low-density amorphous InGaZnO₄ (5.24 g/cm³), Zn atom (neighbours O at 1.87 and 1.91 Å; nearest metal In at 2.91 Å; 1.84 Å from the defect) at an O vacancy holding one H (charge 0; as H on metal; the missing O was bonded to 1 In and 2 Zn; nearest metals Zn at 1.8 Å, In at 1.9 Å, Zn at 2.1 Å, Zn at 2.5 Å and Zn at 3.2 Å) | HSE06 on r2SCAN geometries (remark: not checked against measurements; a learned potential made the glass; the isotropic part lacks core polarization; this form is never the stable one in HSE06) | isotropic ⁶⁷Zn hyperfine coupling constant 204 MHz | ⁶⁷Zn HFC tensor principal value of least magnitude 194 MHz | intermediate-magnitude principal value of the ⁶⁷Zn hyperfine tensor 199 MHz | ⁶⁷Zn hyperfine coupling A_zz (largest-magnitude principal value) 220 MHz
Ga-Zn-O in the amorphous phase (Ga:Zn at. ratio 1:5), Zn atom (neighbours O at 1.93, 1.95 and 1.96 Å; nearest metal Ga at 2.67 Å; 4.94 Å from the defect) at an O vacancy holding one H (charge 0; as H on metal; the missing O was bonded to 1 Ga and 2 Zn; nearest metals Zn at 1.8 Å, Zn at 2.1 Å, Zn at 2.7 Å, Zn at 2.8 Å and Ga at 2.8 Å) | LAK on r2SCAN geometries (remark: not checked against measurements; a learned potential made the glass; the structure isn't a minimum in HSE06; the isotropic part lacks core polarization; this form is never the stable one in HSE06) | isotropic ⁶⁷Zn hyperfine coupling constant 218 MHz | ⁶⁷Zn HFC tensor principal value of least magnitude 206 MHz | intermediate-magnitude principal value of the ⁶⁷Zn hyperfine tensor 208 MHz | ⁶⁷Zn hyperfine coupling A_zz (largest-magnitude principal value) 240 MHz
amorphous indium gallium zinc oxide with an atomic ratio of In:Ga:Zn = 1:4:1, Zn atom (neighbours O at 1.90, 1.96, 1.98, 2.11 and 2.30 Å; nearest metal Ga at 2.70 Å; 5.19 Å from the defect) at an O vacancy (charge +1; the missing O was bonded to 1 In, 1 Ga and 1 Zn; nearest metals Ga at 1.7 Å, In at 2.0 Å, Zn at 2.5 Å, Ga at 3.2 Å and Ga at 3.5 Å) | r²SCAN (remark: not checked against measurements; a learned potential made the glass; the isotropic part lacks core polarization; this form is never the stable one in HSE06) | isotropic ⁶⁷Zn hyperfine coupling constant 9.1 MHz | ⁶⁷Zn HFC tensor principal value of least magnitude 8.1 MHz | intermediate-magnitude principal value of the ⁶⁷Zn hyperfine tensor 8.4 MHz | ⁶⁷Zn hyperfine coupling A_zz (largest-magnitude principal value) 10.7 MHz
amorphous indium gallium zinc oxide with an atomic ratio of In:Ga:Zn = 1:2:1, Zn atom (neighbours O at 1.94, 1.97, 2.00, 2.17 and 2.35 Å; nearest metal Zn at 2.89 Å; 2.35 Å from the defect) at interstitial H (charge 0; as unbonded H; nearest metals Zn at 2.3 Å, Ga at 2.5 Å, Zn at 2.7 Å, Ga at 2.7 Å and In at 2.7 Å) | HSE06 on r2SCAN geometries (remark: a learned potential made the glass; the isotropic part lacks core polarization; this form is never the stable one in HSE06) | isotropic ⁶⁷Zn hyperfine coupling constant -17.8 MHz | ⁶⁷Zn HFC tensor principal value of least magnitude -17.1 MHz | intermediate-magnitude principal value of the ⁶⁷Zn hyperfine tensor -17.7 MHz | ⁶⁷Zn hyperfine coupling A_zz (largest-magnitude principal value) -18.6 MHz
amorphous In-Ga-Zn oxide (In:Ga:Zn = 3:1:2), Zn atom (neighbours O at 1.95, 1.99, 2.03 and 2.06 Å; H at 1.72 Å; nearest metal Zn at 2.84 Å; 1.72 Å from the defect) at interstitial H (charge 0; as H on metal; nearest metals Zn at 1.7 Å, Zn at 1.9 Å, Zn at 2.7 Å, In at 3.0 Å and Zn at 3.1 Å) | r²SCAN (remark: a learned potential made the glass; the structure isn't a minimum in HSE06; the isotropic part lacks core polarization; this form is never the stable one in HSE06) | isotropic ⁶⁷Zn hyperfine coupling constant -2.4 MHz | ⁶⁷Zn HFC tensor principal value of least magnitude -6.8 MHz | intermediate-magnitude principal value of the ⁶⁷Zn hyperfine tensor 16.5 MHz | ⁶⁷Zn hyperfine coupling A_zz (largest-magnitude principal value) -16.9 MHz
amorphous In-Ga-Zn oxide (In:Ga:Zn = 2:1:2), Zn atom (neighbours O at 2.03, 2.05, 2.06 and 2.09 Å; nearest metal In at 2.97 Å; 2.15 Å from the defect) at an O vacancy (charge +1; the missing O was bonded to 2 Ga and 1 Zn; nearest metals Ga at 1.6 Å, Zn at 2.2 Å, Ga at 2.7 Å, Zn at 2.9 Å and Ga at 3.4 Å) | r²SCAN (remark: not checked against measurements; a learned potential made the glass; the isotropic part lacks core polarization; this form is never the stable one in HSE06) | isotropic ⁶⁷Zn hyperfine coupling constant 38.4 MHz | ⁶⁷Zn HFC tensor principal value of least magnitude 33.1 MHz | intermediate-magnitude principal value of the ⁶⁷Zn hyperfine tensor 36.4 MHz | ⁶⁷Zn hyperfine coupling A_zz (largest-magnitude principal value) 45.7 MHz
amorphous In-Zn oxide (In:Zn = 1:1), Zn atom (neighbours O at 1.93, 1.95 and 2.06 Å; H at 1.71 Å; nearest metal Zn at 2.82 Å; 1.71 Å from the defect) at an O vacancy holding two H (charge +1; as two H on metals; the missing O was bonded to 2 In and 1 Zn; nearest metals Zn at 1.8 Å, In at 2.1 Å, In at 2.2 Å, In at 3.2 Å and In at 3.4 Å) | HSE06 on r2SCAN geometries (remark: a learned potential made the glass; the structure isn't a minimum in HSE06; the isotropic part lacks core polarization; this form is never the stable one in HSE06) | isotropic ⁶⁷Zn hyperfine coupling constant -6.9 MHz | ⁶⁷Zn HFC tensor principal value of least magnitude 11.6 MHz | intermediate-magnitude principal value of the ⁶⁷Zn hyperfine tensor -12.5 MHz | ⁶⁷Zn hyperfine coupling A_zz (largest-magnitude principal value) -19.9 MHz
Ga-Zn-O in the amorphous phase (Ga:Zn at. ratio 2:1), Zn atom (neighbours O at 1.95, 1.96, 1.97, 2.11 and 2.50 Å; nearest metal Zn at 2.90 Å; 4.11 Å from the defect) at an O vacancy (charge +1; the missing O was bonded to 2 Ga and 2 Zn; nearest metals Ga at 1.8 Å, Zn at 2.1 Å, Ga at 2.4 Å, Zn at 2.5 Å and Ga at 3.4 Å) | r²SCAN (remark: not checked against measurements; a learned potential made the glass; the isotropic part lacks core polarization; this form is never the stable one in HSE06) | isotropic ⁶⁷Zn hyperfine coupling constant 14.4 MHz | ⁶⁷Zn HFC tensor principal value of least magnitude 13.5 MHz | intermediate-magnitude principal value of the ⁶⁷Zn hyperfine tensor 13.8 MHz | ⁶⁷Zn hyperfine coupling A_zz (largest-magnitude principal value) 15.8 MHz
In-Zn-O in the amorphous phase (In:Zn at. ratio 1:2), Zn atom (neighbours O at 1.86 and 1.89 Å; nearest metal Zn at 2.65 Å; 2.22 Å from the defect) with the most spin in its sphere at an O vacancy holding one H (charge 0; as H on metal; the missing O was bonded to 1 In and 3 Zn; nearest metals Zn at 2.0 Å, Zn at 2.2 Å, Zn at 2.3 Å, In at 2.4 Å and Zn at 2.7 Å) | HSE06 on r2SCAN geometries (remark: not checked against measurements; a learned potential made the glass; it may ionize in a larger cell; the isotropic part lacks core polarization; this form is never the stable one in HSE06) | isotropic ⁶⁷Zn hyperfine coupling constant 304 MHz | ⁶⁷Zn HFC tensor principal value of least magnitude 291 MHz | intermediate-magnitude principal value of the ⁶⁷Zn hyperfine tensor 298 MHz | ⁶⁷Zn hyperfine coupling A_zz (largest-magnitude principal value) 325 MHz
amorphous indium gallium zinc oxide with an atomic ratio of In:Ga:Zn = 2:1:1, Zn atom (neighbours O at 1.94, 1.95, 2.05 and 2.27 Å; H at 1.67 Å; nearest metal In at 2.99 Å; 1.67 Å from the defect) at an O vacancy holding two H (charge +1; as two H on metals; the missing O was bonded to 1 In, 1 Ga and 2 Zn; nearest metals In at 1.8 Å, Zn at 2.2 Å, Zn at 2.2 Å, Ga at 2.3 Å and Zn at 3.5 Å) | HSE06 on r2SCAN geometries (remark: a learned potential made the glass; the structure isn't a minimum in HSE06; the isotropic part lacks core polarization; this form is never the stable one in HSE06) | isotropic ⁶⁷Zn hyperfine coupling constant -62.0 MHz | ⁶⁷Zn HFC tensor principal value of least magnitude -47.8 MHz | intermediate-magnitude principal value of the ⁶⁷Zn hyperfine tensor -58.7 MHz | ⁶⁷Zn hyperfine coupling A_zz (largest-magnitude principal value) -79.4 MHz
amorphous In-Ga-Zn oxide (In:Ga:Zn = 5:1:6), Zn atom (neighbours O at 1.95, 1.97, 1.97 and 2.06 Å; H at 1.91 Å; nearest metal Zn at 2.89 Å; 1.91 Å from the defect) at interstitial H (charge 0; as H on metal; nearest metals Zn at 1.8 Å, Zn at 1.9 Å, In at 2.1 Å, Zn at 2.1 Å and In at 3.2 Å) | HSE06 on r2SCAN geometries (remark: a learned potential made the glass; the structure isn't a minimum in HSE06; the isotropic part lacks core polarization; this form is never the stable one in HSE06) | isotropic ⁶⁷Zn hyperfine coupling constant -24.2 MHz | ⁶⁷Zn HFC tensor principal value of least magnitude -17.5 MHz | intermediate-magnitude principal value of the ⁶⁷Zn hyperfine tensor -27.1 MHz | ⁶⁷Zn hyperfine coupling A_zz (largest-magnitude principal value) -27.9 MHz
amorphous In-Ga-Zn oxide (In:Ga:Zn = 2:1:3), Zn atom (neighbours O at 1.94, 1.99 and 2.01 Å; H at 1.70 Å; nearest metal Zn at 2.90 Å; 1.7 Å from the defect) at interstitial H (charge 0; as H on metal; nearest metals Zn at 1.7 Å, Zn at 1.7 Å, Zn at 2.6 Å, Zn at 2.8 Å and Zn at 3.1 Å) | r²SCAN (remark: a learned potential made the glass; the isotropic part lacks core polarization; this form is never the stable one in HSE06) | isotropic ⁶⁷Zn hyperfine coupling constant -33.0 MHz | ⁶⁷Zn HFC tensor principal value of least magnitude -22.8 MHz | intermediate-magnitude principal value of the ⁶⁷Zn hyperfine tensor -31.5 MHz | ⁶⁷Zn hyperfine coupling A_zz (largest-magnitude principal value) -44.6 MHz
amorphous In-Zn oxide (In:Zn = 1:3), Zn atom (neighbours O at 1.91, 1.98, 1.99 and 2.05 Å; H at 2.24 Å; nearest metal Zn at 2.70 Å; 2.24 Å from the defect) at interstitial H (charge 0; as H on metal; nearest metals Zn at 1.7 Å, Zn at 2.0 Å, Zn at 2.2 Å, Zn at 2.7 Å and Zn at 2.8 Å) | HSE06 on r2SCAN geometries (remark: a learned potential made the glass; the structure isn't a minimum in HSE06; the isotropic part lacks core polarization; this form is never the stable one in HSE06) | isotropic ⁶⁷Zn hyperfine coupling constant -17.5 MHz | ⁶⁷Zn HFC tensor principal value of least magnitude -16.2 MHz | intermediate-magnitude principal value of the ⁶⁷Zn hyperfine tensor -18.0 MHz | ⁶⁷Zn hyperfine coupling A_zz (largest-magnitude principal value) -18.5 MHz
amorphous indium gallium zinc oxide with an atomic ratio of In:Ga:Zn = 1:3:6, Zn atom (neighbours O at 1.91, 1.94 and 1.95 Å; nearest metal Ga at 3.03 Å; 2.52 Å from the defect) at an O vacancy holding one H (charge 0; as H on metal; the missing O was bonded to 1 In and 2 Zn; nearest metals Zn at 1.8 Å, In at 2.2 Å, Zn at 2.5 Å, Zn at 2.8 Å and Zn at 3.0 Å) | r²SCAN (remark: not checked against measurements; a learned potential made the glass; it may ionize in a larger cell; the isotropic part lacks core polarization; this form is never the stable one in HSE06) | isotropic ⁶⁷Zn hyperfine coupling constant 124 MHz | ⁶⁷Zn HFC tensor principal value of least magnitude 117 MHz | intermediate-magnitude principal value of the ⁶⁷Zn hyperfine tensor 119 MHz | ⁶⁷Zn hyperfine coupling A_zz (largest-magnitude principal value) 135 MHz
amorphous Ga-Zn oxide (Ga:Zn = 1:1), Zn atom (neighbours O at 1.92, 1.99 and 2.04 Å; nearest metal Ga at 2.54 Å; 1.7 Å from the defect) at an O vacancy holding one H (charge 0; as H on metal; the missing O was bonded to 1 Ga and 2 Zn; nearest metals Ga at 1.6 Å, Zn at 1.7 Å, Zn at 2.3 Å, Ga at 3.2 Å and Ga at 3.4 Å) | r²SCAN (remark: not checked against measurements; a learned potential made the glass; the isotropic part lacks core polarization; this form is never the stable one in HSE06) | isotropic ⁶⁷Zn hyperfine coupling constant 363 MHz | ⁶⁷Zn HFC tensor principal value of least magnitude 348 MHz | intermediate-magnitude principal value of the ⁶⁷Zn hyperfine tensor 352 MHz | ⁶⁷Zn hyperfine coupling A_zz (largest-magnitude principal value) 388 MHz
Ga-Zn-O in the amorphous phase (Ga:Zn at. ratio 1:2), Zn atom (neighbours O at 1.96, 2.08 and 2.08 Å; nearest metal Zn at 2.75 Å; 1.72 Å from the defect) with the most spin in its sphere at an O vacancy (charge +1; the missing O was bonded to 1 Ga and 2 Zn; nearest metals Zn at 1.7 Å, Ga at 1.9 Å, Zn at 2.5 Å, Zn at 3.4 Å and Zn at 3.4 Å) | r²SCAN (remark: not checked against measurements; a learned potential made the glass; the isotropic part lacks core polarization; this form is never the stable one in HSE06) | isotropic ⁶⁷Zn hyperfine coupling constant 339 MHz | ⁶⁷Zn HFC tensor principal value of least magnitude 329 MHz | intermediate-magnitude principal value of the ⁶⁷Zn hyperfine tensor 330 MHz | ⁶⁷Zn hyperfine coupling A_zz (largest-magnitude principal value) 358 MHz
amorphous indium gallium zinc oxide with an atomic ratio of In:Ga:Zn = 3:2:1, Zn atom (neighbours O at 1.90, 2.05 and 2.07 Å; H at 1.74 Å; nearest metal Zn at 2.83 Å; 1.74 Å from the defect) at an O vacancy holding one H (charge 0; as H on metal; the missing O was bonded to 1 In, 1 Ga and 1 Zn; nearest metals Ga at 1.9 Å, In at 2.0 Å, Zn at 2.3 Å, In at 2.8 Å and Ga at 3.0 Å) | HSE06 on r2SCAN geometries (remark: not checked against measurements; a learned potential made the glass; it may ionize in a larger cell; the isotropic part lacks core polarization; this form is never the stable one in HSE06) | isotropic ⁶⁷Zn hyperfine coupling constant 35.5 MHz | ⁶⁷Zn HFC tensor principal value of least magnitude 33.7 MHz | intermediate-magnitude principal value of the ⁶⁷Zn hyperfine tensor 34.1 MHz | ⁶⁷Zn hyperfine coupling A_zz (largest-magnitude principal value) 38.6 MHz
amorphous indium gallium zinc oxide with an atomic ratio of In:Ga:Zn = 5:1:3, Zn atom (neighbours O at 1.90, 1.93 and 2.00 Å; nearest metal Zn at 2.94 Å; 2.0 Å from the defect) at an O vacancy (charge +1; the missing O was bonded to 1 Ga and 2 Zn; nearest metals Ga at 1.8 Å, Zn at 2.0 Å, Zn at 2.2 Å, In at 2.9 Å and Ga at 3.4 Å) | LAK on r2SCAN geometries (remark: not checked against measurements; a learned potential made the glass; the isotropic part lacks core polarization; this form is never the stable one in HSE06) | isotropic ⁶⁷Zn hyperfine coupling constant 94.0 MHz | ⁶⁷Zn HFC tensor principal value of least magnitude 86.0 MHz | intermediate-magnitude principal value of the ⁶⁷Zn hyperfine tensor 89.0 MHz | ⁶⁷Zn hyperfine coupling A_zz (largest-magnitude principal value) 108 MHz
amorphous indium gallium zinc oxide with an atomic ratio of In:Ga:Zn = 4:2:3, Zn atom (neighbours O at 1.97, 1.98, 2.15 and 2.20 Å; nearest metal In at 3.06 Å; 2.03 Å from the defect) at an O vacancy (charge +1; the missing O was bonded to 3 In and 1 Zn; nearest metals Zn at 2.0 Å, In at 2.1 Å, In at 2.6 Å, In at 3.1 Å and Zn at 3.6 Å) | HSE06 on r2SCAN geometries (remark: not checked against measurements; a learned potential made the glass; it may ionize in a larger cell; the isotropic part lacks core polarization; this form is never the stable one in HSE06) | isotropic ⁶⁷Zn hyperfine coupling constant 78.0 MHz | ⁶⁷Zn HFC tensor principal value of least magnitude 75.6 MHz | intermediate-magnitude principal value of the ⁶⁷Zn hyperfine tensor 76.4 MHz | ⁶⁷Zn hyperfine coupling A_zz (largest-magnitude principal value) 82.1 MHz
amorphous In-Ga-Zn oxide (In:Ga:Zn = 1:3:2), Zn atom (neighbours O at 1.88, 1.92 and 2.03 Å; nearest metal Ga at 2.85 Å; 2.11 Å from the defect) at an O vacancy (charge +1; the missing O was bonded to 2 In and 2 Zn; nearest metals In at 2.0 Å, Zn at 2.1 Å, Zn at 2.3 Å, In at 2.8 Å and Zn at 3.2 Å) | r²SCAN (remark: not checked against measurements; a learned potential made the glass; the isotropic part lacks core polarization; this form is never the stable one in HSE06) | isotropic ⁶⁷Zn hyperfine coupling constant 52.1 MHz | ⁶⁷Zn HFC tensor principal value of least magnitude 47.0 MHz | intermediate-magnitude principal value of the ⁶⁷Zn hyperfine tensor 49.8 MHz | ⁶⁷Zn hyperfine coupling A_zz (largest-magnitude principal value) 59.5 MHz
amorphous indium gallium zinc oxide with an atomic ratio of In:Ga:Zn = 2:3:1, Zn atom (neighbours O at 1.88, 1.91, 2.09 and 2.18 Å; nearest metal Ga at 2.90 Å; 5.64 Å from the defect) at an O vacancy holding one H (charge 0; as H on metal; the missing O was bonded to 1 In and 2 Ga; nearest metals In at 2.0 Å, Zn at 2.2 Å, In at 3.1 Å, Ga at 3.2 Å and Ga at 3.2 Å) | r²SCAN (remark: not checked against measurements; a learned potential made the glass; the isotropic part lacks core polarization; this form is never the stable one in HSE06) | isotropic ⁶⁷Zn hyperfine coupling constant 27.9 MHz | ⁶⁷Zn HFC tensor principal value of least magnitude 17.4 MHz | intermediate-magnitude principal value of the ⁶⁷Zn hyperfine tensor 26.8 MHz | ⁶⁷Zn hyperfine coupling A_zz (largest-magnitude principal value) 39.5 MHz